We ran HSE06 on r²SCAN geometries on a Ga atom (bonded to 4 O; 3.63 Å from the defect) at an O vacancy holding one H (charge +1; as H on metal; the missing O was bonded to 1 In, 1 Ga and 2 Zn; nearest metals Zn at 1.7 Å, Zn at 1.9 Å, Ga at 2.2 Å, In at 2.5 Å and Zn at 3.1 Å) in low-density a-InGaZnO4 (ρ = 4.75 g/cm³) (remark: such values missed their lab check; a learned potential made the glass) and found that its ⁷¹Ga QCC (C_Q) is 15.6 MHz.